| Crystal | Symmetry | Case | Method | Result |
|---|---|---|---|---|
| cubic Sc3ThAs4 | Pm-3m | Sc_Th⁰ center, 32-atom supercell | DFT (LDA) | density of states within about 0.4 eV of the Fermi level 0.278 states/eV per atom |
| hexagonal Al3Ga3Pd4La2 | P6/mmm | - | DFT-PBEsol | density of states within about 0.4 eV of the Fermi level 0.436 states/eV per atom |
| PtNiAl3 | Cm | Zn substituting for Al (next to 6 Al, 2 Ni and 3 Pt), under -0.5% of biaxial strain in the (11-20) plane, 1 in 18 | DFT-PBE | density of states within about 0.4 eV of the Fermi level 0.253 states/eV per atom |
| hexagonal ordered Sn0.25Ge0.75 | P63mc | - | DFT-PBE | density of states within about 0.4 eV of the Fermi level 0.100 states/eV per atom |
| hexagonal VMoS4 | P-6m2 | Al_V center, 1 in every 4 substituted | r2SCAN+D3(BJ) | density of states within about 0.4 eV of the Fermi level 0.295 states/eV per atom; spin polarisation near the Fermi level 41.26 %; net spin moment of the cell 2.594 μB; largest spin moment on one atom 0.918 μB |
| cubic Co7Hf4Ge6 | Im-3m | - | rev-vdW-DF2 | density of states within about 0.4 eV of the Fermi level 0.500 states/eV per atom |
| monoclinic LaSrSi4 | P2/c | - | DFT (LDA) | density of states within about 0.4 eV of the Fermi level 0.381 states/eV per atom; energy of mixing from SrSi2 and LaSi2 in the I41/amd structure 0.999 meV/atom |
| Li3TlTeSe2 | P4/mmm | - | revPBE | density of states within about 0.4 eV of the Fermi level 0.324 states/eV per atom |